Simulation summary

Within optB88-vdW//r2SCAN+rVV10, the reaction MoO2Cl2 → MoO2Cl* + Cl* at a full inhibitor layer of CF3COOH (bound by CF3COOH → C2O2F3* + ½ H2; 5.6 per nm²) on clean (100) surface of TiN (1.78 nm² periodic slab model) (remark: not checked against measurements) is found to have a reaction energy before product desorption, relative to the separated reactants of 2.54 eV.
one additional H atom incorporated in an amorphous Ti35Al15N50 matrix (mean of per-cell values, equilibrium occupation probability of 0.5 for the minimum-energy site, ideal gaseous H2) was studied in PBEsol on rescaled r2SCAN geometries (remark: not checked against measurements; a learned potential made the glass), where its log₁₀[p_gas(25 °C)/bar] equals -15.0, its log₁₀[p_gas(100 °C)/bar] equals -10.6 and its log₁₀[p_gas(400 °C)/bar] equals -2.7.
Within DD-PBE0 on HSE06 geometries, La on Hf's site next to a vacancy of O in monoclinic HfO2 (P21/c) (charge +2, spin 1/2, on the O site with 3 Hf at a mean 2.08 Å, about C1 symmetry, nucleus: O with 2 Hf at 1.98 to 2.17 Å and 1 La at 2.40 Å, 2.39 Å from the atom with the most spin) is found to have an isotropic hyperfine interaction with the oxygen-17 nucleus of -38.7 MHz, an anisotropic ¹⁷O hyperfine coupling constant b (A∥ = a + 2b) of -40.1 MHz, an oxygen-17 quadrupole coupling constant (QCC) of -4.18 MHz and a spin density integrated over the atom's Voronoi cell of 0.245 electrons.
the reaction MoCp2Cl2* + Zn* → MoCp2Cl* + ZnCl* on Mo(110) was studied in harmonic transition-state theory on optB88-vdW//rev-vdW-DF2 (remark: the same calculation in rev-vdW-DF2 missed its lab check on barriers; the path may rise further; the barrier may be far too high, as the path may not begin at the reactant's lowest pose; only an estimate, as no saddle converged), where its log10 of the forward rate coefficient in s⁻¹ per surface site at 200 °C, for unit coverages of the reactants equals -12.2, its log10 of the forward rate coefficient in s⁻¹ per surface site at 300 °C, for unit coverages of the reactants equals -7.7, its log10 of the forward rate coefficient in s⁻¹ per surface site at 400 °C, for unit coverages of the reactants equals -4.5 and its log10 kb (s⁻¹ per site, unit coverages) at 300 °C equals -29.8.
gaseous SO3 (name: sulfur trioxide) was studied in CCSD(T)//ωB97X-D3(BJ), where its VIE equals 12.89 eV and its adiabatic electron affinity (EA_a) equals 2.18 eV.
the cleavage by aqueous HCl of the Ge–N bond in a Ge(OH)3-NH2 cluster modeling the oxidized surface of germanium nitride (associative mechanism, 3 additional explicit waters, preformed etchant complex at 1 mol/L) was studied in ωB97M-V/SMD//B3LYP-D4 (remark: this method missed its lab check), where its activation free energy at 25 °C (largest rise from the reactants or any earlier minimum, on or off the pathway) equals 37.1 kJ/mol and its per-bond log10 TST rate (rate in s⁻¹) for 1 M preassociated etchant at T = 25 °C equals 6.3.
Within RPBE ΔSCF on r2SCAN+rVV10 geometries, an O atom (bonded to C, and to Ir of the surface) of intact adsorbed acetic acid on pristine iridium (111) substrate (coverage = 0.98/nm2) (remark: not checked against measurements) is found to have an O 1s binding energy shift relative to O bonded to C in gas-phase AcOH (work function of the adsorbate-free surface added) of -0.68 eV.
the reaction Rh(CH2CHCH)(CO)2* → Rh(CO)2* + CH2CHCH* on Si-terminated MnP-type RhSi(011) (axes b < a < c) was studied in RPBE//rev-vdW-DF2 (remark: this method puts whole depositions too far uphill), where its ΔrE for separately adsorbed species equals -0.56 eV.
Within r2SCAN (VASP), O in an interstitial site at the intrinsic (111) stacking fault in germanium (Fd-3m, #227) (in the q = 0 charge state) is found to have a QTAIM charge of O at the energetically most favorable site in the fault of -1.2 e, a closest oxygen–germanium contact at the energetically preferred site inside the fault of 1.790 Å, a Bader charge of O far from the fault of -1.2 e, a minimum O–Ge distance far from the fault plane of 1.789 Å and a defect relaxation volume away from the fault, in the bulk-like region of 13.5 Å³.
A neutral C atom on N's site in clean (10-10)-oriented InN surface (1.61 nm² simulation cell) was studied in HSE06-D3(BJ)//r2SCAN+rVV10 (remark: r2SCAN+rVV10 missed its lab check), where its total-energy difference E_surface layer − E_6th layer equals -0.84 eV, its E(layer 2) − E(layer 6) equals -0.45 eV, its 6th-to-3rd-layer segregation energy, negative when segregation is favoured equals -0.33 eV and its layer-6-to-layer-4 segregation energy, negative values favour segregation equals -0.05 eV.
The band of the bend of SiH bonded to Ge and two Si (2 modes per cell) at the reacting site after the step AsH3(g) → AsH2* + H* (at the two atoms of one dimer (bare Si and bare Si)) on clean Si0.5Ge0.5(001)-2×1 (slab model with a cell area of 2.5 nm²) was studied in PBEsol (remark: not checked against measurements; the product may have lower forms), where its integrated IR absorption intensity per cell, polarised along the surface normal equals 0.1 km/mol.
Within r2SCAN-D4/SMD//B3LYP-D4, Al–O bond cleavage in the Al silicate cluster model [Al(OH)3-OSi(OH)3]⁻ by HF2⁻ in aqueous solution (3 additional explicit water molecules, 1 M etchant, pathway in which the metal first binds the incoming group) (remark: this method missed its lab check; continuum solvation is poor at so high a charge; the metal has fewer neighbors than in many solids, so may react far more easily than its film; the metal may hold too few waters; ωB97M-V's barriers on metals are below measured ones; forms with a further bridge, which can be much lower, were left out) is found to have an effective activation Gibbs energy at 25 °C (maximum rise above the lowest preceding minimum, reactants included) of 48.3 kJ/mol and a log10 of the Eyring rate constant per bond (s⁻¹) at 25 °C and 1 M etchant of 4.3.
an isolated Ta⁰–Au⁰ atom pair (lowest-energy electronic state found) was studied in scalar-relativistic r2SCAN, where its HOMO level at 1 Å separation equals -4.70 eV, its HOMO level at 1.1 Å separation equals -4.89 eV, its HOMO level at 1.2 Å separation equals -5.08 eV, its HOMO level at 1.3 Å separation equals -4.16 eV, its HOMO level at 1.4 Å separation equals -3.86 eV and its HOMO level at 1.5 Å separation equals -3.60 eV.
An O atom (bonded to 2 In and 2 Zn at 2.02 to 2.15 Å) in amorphous In-Ga-Zn oxide (In:Ga:Zn = 2:1:1) (defect-free, quenched sample 5) was studied in r2SCAN with semicore states (remark: such values missed their lab check; a learned potential made the glass), where its C_Q(¹⁷O) equals 1.62 MHz.
the reaction SiCl* → Cl* + Si* on Sc/Si-terminated ScSi(010) (axes c < a < b) was studied in rev-vdW-DF2 (remark: this method missed its lab check; a bond is so stretched that an adsorbate may be little more than its pieces), where its activation energy (Ea) relative to the adsorbed reactant state equals 0.02 eV.
Within r2SCAN, an O atom (bonded to 2 In, 1 Ga and 1 Zn; 3.92 Å from the defect) at interstitial H (charge +1; as a hydroxyl; nearest metals Ga at 2.3 Å, Zn at 2.4 Å, Zn at 2.5 Å, Ga at 2.6 Å and Zn at 3.2 Å) in a-InGaZnO4 (cooling rate 3 K/ps) (remark: not checked against measurements; a learned potential made the glass; without the cell's charged background, about 0.2 eV higher per unit of positive charge; with the core hole its sign may differ) is found to have an O 1s binding energy shift without final-state effects, relative to the O average in the defect-free film of -0.15 eV and a ΔEB(O 1s, initial state) with respect to the same site in the defect-free cell of -0.08 eV.